{"formula": "orthorhombic NdNiC2 (neodymium nickel carbide)", "sg": "Amm2", "xc": "DFT (r2SCAN)", "mean atoms-in-molecules (AIM) charge on Nd [e]": 1.71, "mean atoms-in-molecules (AIM) charge on Ni [e]": 0.10, "mean atoms-in-molecules (AIM) charge on C [e]": -0.90}
{"formula": "K3DyOs2O9", "sg": "P-3m1", "xc": "DFT (r2SCAN)", "mean atoms-in-molecules (AIM) charge on K [e]": 0.85, "mean atoms-in-molecules (AIM) charge on Dy [e]": 2.18, "mean atoms-in-molecules (AIM) charge on Os [e]": 2.56, "mean atoms-in-molecules (AIM) charge on O [e]": -1.09}
{"formula": "TaWCrMn", "sg": "F-43m", "xc": "DFT (r2SCAN)", "mean atoms-in-molecules (AIM) charge on Ta [e]": 0.78, "mean atoms-in-molecules (AIM) charge on W [e]": -0.33, "mean atoms-in-molecules (AIM) charge on Cr [e]": -0.01, "mean atoms-in-molecules (AIM) charge on Mn [e]": -0.44}
{"formula": "rhombohedral Cs6RaI8 (cesium radium iodide)", "sg": "R-3", "xc": "r²SCAN+rVV10", "mean atoms-in-molecules (AIM) charge on Cs [e]": 0.82, "mean atoms-in-molecules (AIM) charge on Ra [e]": 1.52, "mean atoms-in-molecules (AIM) charge on I [e]": -0.80}
{"formula": "orthorhombic NaAg3O2 (sodium silver oxide)", "sg": "Ibam", "xc": "DFT (r2SCAN)", "mean atoms-in-molecules (AIM) charge on Na [e]": 0.86, "mean atoms-in-molecules (AIM) charge on Ag [e]": 0.45, "mean atoms-in-molecules (AIM) charge on O [e]": -1.10}
{"formula": "tetragonal intermetallic BaMg4Zn9", "sg": "I4/mcm", "xc": "DFT (r2SCAN)", "mean atoms-in-molecules (AIM) charge on Ba [e]": 1.17, "mean atoms-in-molecules (AIM) charge on Mg [e]": 1.51, "mean atoms-in-molecules (AIM) charge on Zn [e]": -0.80}
{"formula": "HfZrW4", "sg": "F-43m", "xc": "DFT (r2SCAN)", "mean atoms-in-molecules (AIM) charge on Hf [e]": 1.53, "mean atoms-in-molecules (AIM) charge on Zr [e]": 1.55, "mean atoms-in-molecules (AIM) charge on W [e]": -0.77}
{"formula": "K2NiF4-type Rb2ZnF4", "sg": "I4/mmm", "xc": "DFT (r2SCAN)", "mean atoms-in-molecules (AIM) charge on Rb [e]": 0.90, "mean atoms-in-molecules (AIM) charge on Zn [e]": 1.50, "mean atoms-in-molecules (AIM) charge on F [e]": -0.82}